Computed values

## α-cristobalite SiO2(101) with a single-silanol density of 4.9 nm⁻², band of the O-H stretch of OH bonded to Si (2 modes per cell) at the reacting site after the step O-SiMe3* + WF6 → O-WF5* + SiMe3F (earlier: SiMe3(NMe2) binds at O-H and loses NMe2 as HNMe2), in-plane cell area of 1.6 nm²
r2SCAN+rVV10 results
remark: such values missed their lab check in r2SCAN+rVV10; the product may have lower forms
harmonic wavenumber (intensity-weighted mean): 3813 cm-1
anharmonic wavenumber (Morse estimate): 3627 cm-1
harmonic wavenumber with D in place of H: 2777 cm-1